First-principles data

amorphous 3:1:2 indium-gallium-zinc oxide, In atom (bonded to 5 O; to 6 O without the defect; 2.37 Å from the defect) at an O vacancy (charge 0; the missing O was bonded to 4 In; nearest metals In at 1.7 Å, In at 2.1 Å, In at 2.2 Å, In at 2.4 Å and Ga at 3.4 Å) / r²SCAN (remark: such values missed their lab check, which had only other elements; a learned potential made the glass; includes a lasting rearrangement of the glass) / quadrupole coupling constant C_Q of ¹¹⁵In 165 MHz / EFG asymmetry parameter η 0.83
InGaZnO4 in a low-density amorphous state at 5.53 g/cm³, In atom (neighbours O at 2.11, 2.12, 2.17, 2.21 and 2.31 Å; H at 1.91 Å; nearest metal Ga at 3.27 Å; 1.92 Å from the defect) at interstitial H (charge -1; as H on metal; nearest metals In at 1.9 Å, In at 2.0 Å, Zn at 2.2 Å, Ga at 3.2 Å and Zn at 3.3 Å) / LAK on r2SCAN geometries (remark: such values missed their lab check, which had only other elements; a learned potential made the glass; usually not the lowest form at this charge) / quadrupole coupling constant C_Q of ¹¹⁵In 186 MHz / EFG asymmetry parameter η 0.64
amorphous 4:1:1 indium-gallium-zinc oxide, In atom (bonded to 6 O at 2.12 to 2.46 Å), sample 2, generated by quenching, no defect introduced / r2SCAN with semicore states (remark: such values missed their lab check, which had only other elements; a learned potential made the glass) / quadrupole coupling constant C_Q of ¹¹⁵In 304 MHz
amorphous 2:1:1 indium-gallium-zinc oxide, In atom (bonded to 5 O; 2.98 Å from the defect) at interstitial H (charge +1; as a hydroxyl; nearest metals In at 2.6 Å, In at 2.8 Å, In at 2.8 Å, In at 3.0 Å and Ga at 3.1 Å) / r²SCAN (remark: such values missed their lab check, which had only other elements; a learned potential made the glass) / quadrupole coupling constant C_Q of ¹¹⁵In -193 MHz / EFG asymmetry parameter η 0.38
amorphous 10:1:1 indium-gallium-zinc oxide, In atom (bonded to 6 O and 1 H; to 6 O without the defect; 2.05 Å from the defect) at an O vacancy holding one H (charge +1; as H on metal; the missing O was bonded to 4 In; nearest metals In at 2.1 Å, In at 2.2 Å, In at 2.3 Å, In at 2.6 Å and In at 3.5 Å) / LAK on r2SCAN geometries (remark: such values missed their lab check, which had only other elements; a learned potential made the glass) / quadrupole coupling constant C_Q of ¹¹⁵In -218 MHz
amorphous In-Zn oxide (In:Zn = 1:1), In atom (with a share of the trapped electrons; neighbours O at 2.25, 2.26, 2.31, 2.33 and 2.50 Å; nearest metal Zn at 3.04 Å; 2.6 Å from the defect) at interstitial H (charge -1; as a hydroxyl; nearest metals In at 2.6 Å, Zn at 2.6 Å, In at 2.6 Å, Zn at 2.7 Å and In at 2.9 Å) / HSE06 on r2SCAN geometries (remark: such values missed their lab check, which had only other elements; a learned potential made the glass; it may ionize in a larger cell; metals trap two of the electrons, and in HSE06 such forms are almost never as stable as charge +1) / quadrupole coupling constant C_Q of ¹¹⁵In -177 MHz / EFG asymmetry parameter η 0.79
amorphous In-Ga oxide (In:Ga = 3:1), In atom (neighbours O at 2.13, 2.16, 2.17, 2.19 and 2.34 Å; H at 1.89 Å; nearest metal Ga at 3.24 Å; 1.89 Å from the defect) at interstitial H (charge -1; as H on metal; nearest metals In at 1.9 Å, In at 2.0 Å, Ga at 2.8 Å, Ga at 3.2 Å and In at 3.4 Å) / HSE06 on r2SCAN geometries (remark: such values missed their lab check, which had only other elements; a learned potential made the glass; usually not the lowest form at this charge) / quadrupole coupling constant C_Q of ¹¹⁵In 165 MHz / EFG asymmetry parameter η 0.49
amorphous In-Zn-O with In:Zn = 5:1, In atom (bonded to 5 O; 2.74 Å from the defect) at an O vacancy (charge +2; the missing O was bonded to 3 In; nearest metals In at 2.0 Å, In at 2.3 Å, In at 2.7 Å, In at 3.2 Å and In at 3.3 Å) / HSE06 on r2SCAN geometries (remark: such values missed their lab check, which had only other elements; a learned potential made the glass) / quadrupole coupling constant C_Q of ¹¹⁵In 380 MHz
amorphous In-Ga-Zn oxide (In:Ga:Zn = 2:1:2), In atom (bonded to 6 O; 2.76 Å from the defect) at interstitial H (charge +1; as a hydroxyl; nearest metals Ga at 2.3 Å, Ga at 2.3 Å, Zn at 2.7 Å, In at 2.8 Å and Zn at 3.0 Å) / HSE06 on r2SCAN geometries (remark: such values missed their lab check, which had only other elements; a learned potential made the glass) / quadrupole coupling constant C_Q of ¹¹⁵In -84 MHz
amorphous In-Zn oxide (In:Zn = 1:3), In atom (bonded to 5 O; 3.49 Å from the defect) at an O vacancy holding one H (charge -1; as H on metal; the missing O was bonded to 1 In and 3 Zn; nearest metals Zn at 1.5 Å, Zn at 2.0 Å, Zn at 2.1 Å, In at 2.1 Å and In at 3.5 Å) / HSE06 on r2SCAN geometries (remark: such values missed their lab check, which had only other elements; a learned potential made the glass; it may ionize in a larger cell; metals trap two of the electrons, and in HSE06 such forms are almost never as stable as charge +1) / quadrupole coupling constant C_Q of ¹¹⁵In -171 MHz
amorphous In-Ga-O with In:Ga = 1:1, In atom (bonded to 6 O; 3.73 Å from the defect) at an O vacancy holding two H (charge 0; as two H on metals; the missing O was bonded to 2 In and 1 Ga; nearest metals Ga at 1.9 Å, In at 2.1 Å, In at 2.2 Å, Ga at 3.6 Å and In at 3.7 Å) / r²SCAN (remark: such values missed their lab check, which had only other elements; a learned potential made the glass) / quadrupole coupling constant C_Q of ¹¹⁵In -162 MHz / EFG asymmetry parameter η 0.55
amorphous 3:1:1 indium-gallium-zinc oxide, In atom (bonded to 5 O; 3.61 Å from the defect) at an O vacancy holding one H (charge +1; as H on metal; the missing O was bonded to 1 In and 3 Zn; nearest metals Zn at 2.0 Å, Zn at 2.1 Å, Zn at 2.4 Å, In at 2.5 Å and In at 3.0 Å) / LAK on r2SCAN geometries (remark: such values missed their lab check, which had only other elements; a learned potential made the glass) / quadrupole coupling constant C_Q of ¹¹⁵In 233 MHz
amorphous In2O3, In atom (bonded to 5 O; 3.52 Å from the defect) at an O vacancy (charge +2; the missing O was bonded to 4 In; nearest metals In at 2.1 Å, In at 2.2 Å, In at 2.3 Å, In at 2.7 Å and In at 3.5 Å) / r²SCAN (remark: such values missed their lab check, which had only other elements; a learned potential made the glass; the structure isn't a minimum in HSE06; includes a lasting rearrangement of the glass) / quadrupole coupling constant C_Q of ¹¹⁵In 199 MHz / EFG asymmetry parameter η 0.61
amorphous In-Ga-Zn oxide (In:Ga:Zn = 2:2:1), In atom (bonded to 5 O at 2.08 to 2.58 Å), defect-free, quenched sample 5 / r2SCAN with semicore states (remark: such values missed their lab check, which had only other elements; a learned potential made the glass) / quadrupole coupling constant C_Q of ¹¹⁵In -213 MHz
amorphous In-Ga-Zn oxide (In:Ga:Zn = 4:2:3), In atom (bonded to 5 O; to 6 O without the defect; 2.47 Å from the defect) at an O vacancy (charge 0; the missing O was bonded to 3 In; nearest metals In at 1.5 Å, In at 2.1 Å, In at 2.5 Å, Zn at 2.8 Å and Zn at 3.3 Å) / LAK on r2SCAN geometries (remark: such values missed their lab check, which had only other elements; a learned potential made the glass) / quadrupole coupling constant C_Q of ¹¹⁵In 272 MHz
amorphous In-Ga-O with In:Ga = 1:5, In atom (bonded to 5 O; 3.35 Å from the defect) at interstitial H (charge -1; as H on metal; nearest metals Ga at 1.5 Å, Ga at 2.8 Å, Ga at 3.1 Å, Ga at 3.3 Å and In at 3.4 Å) / r²SCAN (remark: such values missed their lab check, which had only other elements; a learned potential made the glass; usually not the lowest form at this charge) / quadrupole coupling constant C_Q of ¹¹⁵In -306 MHz / EFG asymmetry parameter η 0.49
amorphous In-Ga-Zn oxide (In:Ga:Zn = 5:1:3), In atom (bonded to 5 O at 2.03 to 2.27 Å), defect-free, quenched sample 4 / HSE06 on r2SCAN geometries (remark: such values missed their lab check, which had only other elements; a learned potential made the glass) / quadrupole coupling constant C_Q of ¹¹⁵In -223 MHz
amorphous 1:3:2 indium-gallium-zinc oxide, In atom (bonded to 5 O at 2.08 to 2.16 Å), sample 4, generated by quenching, no defect introduced / r²SCAN (remark: such values missed their lab check, which had only other elements; a learned potential made the glass) / quadrupole coupling constant C_Q of ¹¹⁵In 154 MHz / EFG asymmetry parameter η 0.65